Compound; Functional; Remark; Forward barrier from the local minimum just before the transition state [eV]; Reverse barrier from the local minimum just after the transition state [eV]
CH3CH(CH3)O* → CH3C(CH3)O* + H* on the (110) surface of Al3Ti; non-spin-polarized r²SCAN+rVV10//rev-vdW-DF2 in VASP; "the same calculation in rev-vdW-DF2 missed its lab check; these minima needn't be the lowest"; 1.721; 0.456
reaction Al(CH3)* → Al* + CH3* on Al3Sc(111); non-spin-polarized r²SCAN+rVV10//rev-vdW-DF2; "the same calculation in rev-vdW-DF2 missed its lab check; these minima needn't be the lowest"; 1.385; 0.997
decomposition of adsorbed CHCHCC to adsorbed C2H2 and adsorbed C2 on the Mo(111) surface; non-spin-polarized r²SCAN+rVV10//rev-vdW-DF2; "the same calculation in rev-vdW-DF2 missed its lab check; these minima needn't be the lowest"; 0.554; 0.815
reaction Al(CH3)* → Al* + CH3* on IrAl(110); non-spin-polarized r²SCAN+rVV10//rev-vdW-DF2 in VASP; "the same calculation in rev-vdW-DF2 missed its lab check; these minima needn't be the lowest"; 1.884; -0.022